According to DFT (PBEsol), the band of the bend of SiH bonded to Ge and two Si (2 modes per cell) at the reacting site after the step SiH2Cl2(g) → SiH2Cl* + Cl* (at two bonded surface atoms (bare Ge and bare Ge)) on H/Si(110) (H-capped everywhere but the reacting site) (in-plane cell area of 1.3 nm²) (remark: not checked against measurements; the product may have lower forms) has an IIR per cell (E ⊥ surface) of 1.7 km/mol.
According to DFT (PBEsol), the band of the symmetric C-H stretch of CH3 bonded to C (mixed with the antisymmetric C-H stretch of CH3 bonded to N; one mode per cell) at the reacting site after the step O-H* + O-Hf(NEtMe)3* → (O)2Hf(NEtMe)2* + HNEtMe (earlier: Hf(NEtMe)4 binds at O-H and loses NEtMe as HNEtMe) on a-SiO2 (4.1 OH/nm²) (in-plane cell area of 1.5 nm²) (remark: not checked against measurements; one small patch, and a learned potential made the glass; the product may have lower forms; rough, from few k-points) has an in-plane infrared intensity Ix + Iy per cell of 21 km/mol.